With r2SCAN with HSE06 band edges, we obtain for Mg incorporated on the Y sublattice in Y₆MoO₁₂ (R3̄) (remark: further charges may be stable) a (+1/-1) transition level above the valence band of 1.17 eV and a (+1/-1) transition level below the conduction band of 2.48 eV.

With r2SCAN+rVV10 with HSE06 band edges, we obtain for Si incorporated on the Ga sublattice in Ga₂TeS₂ (I4₁md) (remark: further charges may be stable) a (+1/-1) transition level above the valence band of 2.24 eV and a (+1/-1) transition level below the conduction band of 0.78 eV.

With r2SCAN with HSE06 band edges, we obtain for Zr incorporated on the La sublattice in zircon-type LaVO₄ (remark: further charges may be stable) a (+1/0) donor level above the valence band of 3.71 eV and a (+1/0) donor level below the conduction band of 0.87 eV.

With HSE06 hybrid DFT, we obtain for interstitial P in ordered Ga₀.₇₅Al₀.₂₅P (I4̄2m) a (+1/0) donor level above the valence band of 1.23 eV, a (+1/0) donor level below the conduction band of 1.06 eV, a (0/-1) acceptor level above the valence band of 1.30 eV and a (0/-1) acceptor level below the conduction band of 0.99 eV.

With DD-RSH-CAM, we obtain for In incorporated on the Sn sublattice in ordered Sn₀.₅Ge₀.₅Te (R3m) a (0/-1) acceptor level above the valence band of 0.00 eV and a (0/-1) acceptor level below the conduction band of 0.19 eV.

Calculations on H at an interstitial site in hexagonal Ga₂S₃ with r2SCAN with HSE06 band edges yield a (+1/-1) transition level above the valence band of 2.03 eV and a (+1/-1) transition level below the conduction band of 0.90 eV.

Calculations on F incorporated on the O sublattice in ordered Hf₀.₅Ti₀.₅O₂ (I4₁/a) with HSE06 hybrid DFT (remark: further charges may be stable) yield a (+1/0) donor level above the valence band of 3.71 eV and a (+1/0) donor level below the conduction band of 1.26 eV.

Calculations on N incorporated on the S sublattice in Ag₂HgSnTe₂S₂ (C2) with r2SCAN+rVV10 with HSE06 band edges yield a (0/-1) acceptor level above the valence band of 0.11 eV and a (0/-1) acceptor level below the conduction band of 0.54 eV.

Calculations on Zr incorporated on the Tm sublattice in TmAgSe₂ (P2₁2₁2₁) with r2SCAN with HSE06 band edges (remark: 4f levels left out) yield a (+1/0) donor level above the valence band of 1.28 eV and a (+1/0) donor level below the conduction band of 0.77 eV.

Calculations on O vacancy in Te2SO7 (Pmn21) (site 2a at 0 0.06 0.09) with r2SCAN+rVV10 with HSE06 band edges (remark: further charges may be stable; The perfect crystal gains by a distortion that a defect or a carrier set off in another calculation, so it is probably unstable at 0 K, and these numbers are for the undistorted form) yield a (+2/0) transition level above the valence band of 1.74 eV and a (+2/0) transition level below the conduction band of 2.71 eV.

Calculations on the Ta-Y pair (Ta_Hf–Y_Hf) in o-HfO₂ (Pca2₁) with PBE0 (remark: some electrons of Ta_Hf–Y_Hf(-4) may be the host's own; some electrons of Ta_Hf–Y_Hf(-5) may be the host's own; Ta_Hf–Y_Hf(-5) may not be converged) yield a (-4/-5) transition level above the valence band of 6.07 eV.

Calculations on interstitial O in A-type La₂O₃ with PBE0 yield a (0/-2) transition level above the valence band of 2.67 eV.

Calculations on interstitial Li in Ba2Si (Pnma) with HSE06 hybrid DFT yield a (+1/0) donor level above the valence band of 0.30 eV and a (+1/0) donor level below the conduction band of 0.00 eV.

With r2SCAN+rVV10 with HSE06 band edges, we obtain for Dy incorporated on the Ge sublattice in high-temperature GeSe₂ (site 4e at 0.17 0.15 0.28) (remark: 4f levels left out) a (+1/-1) transition level above the valence band of 0.90 eV and a (+1/-1) transition level below the conduction band of 1.54 eV.

Calculations on H at an interstitial site in sphene (CaTiSiO₅) (C2/c) with HSE06 hybrid DFT (remark: further charges may be stable) yield a (+1/0) donor level above the valence band of 4.18 eV and a (+1/0) donor level below the conduction band of 0.51 eV.

With HSE06 hybrid DFT, we obtain for Si incorporated on the Ga sublattice in ordered In₀.₂₅Ga₁.₇₅O₃ (P1̄) (site 2i at 0.42 0.41 0.79) a (+1/0) donor level above the valence band of 3.91 eV and a (+1/0) donor level below the conduction band of 0.03 eV.